At the r2SCAN+D3(BJ) level, a sheet of PH4I in P4/nmm (2 layers) shows an E_vac − E_CBM of 3.28 eV.

According to r2SCAN meta-GGA, yttrium tantalate (100) in Pmn2_1 (slab thickness = 7.1 Å) has an E_vac − E_CBM of 2.26 eV.

According to DFT-LDA, Bi2Zn2Ca (10-11) in P-3m1 (slab thickness = 10.4 Å) has an E_vac − E_CBM of 3.98 eV.

At the HSE06 hybrid DFT level, SnZn2GeAs4 (100) in I-4 (slab thickness = 11.5 Å) shows an E_vac − E_CBM of 4.49 eV.

At the r2SCAN+D3(BJ)-ATM level, AgRb2Cl7 (010) in C2/m (slab thickness = 13.7 Å) shows an E_vac − E_CBM of 6.34 eV.

At the r2SCAN meta-GGA level, LaAcS4 (010) in Cm (slab thickness = 5.2 Å) shows an E_vac − E_CBM of 2.44 eV.

At the r2SCAN+rVV10 level, the (010) surface of BaCF in C2/m (4.3 Å film) shows an E_vac − E_CBM of 1.13 eV.

According to TASK, magnesium nitride (10-10) in P6_3/mmc (slab thickness = 12.0 Å) has an E_vac − E_CBM of 1.38 eV.